r²SCAN gives nitrogen diffusion along the (101̄2)[12̄10] symmetric tilt grain boundary in hexagonal close-packed ruthenium (remark: this method missed its lab check) an activation energy including any defect formation (along [1-210]) of 0.76 eV, an activation energy including any defect formation (along [10-1-1]) of 1.96 eV, an activation energy in the easiest direction minus the bulk's of -0.24 eV and an activation energy in the easiest direction minus the bulk's, plus the segregation energy of -1.32 eV.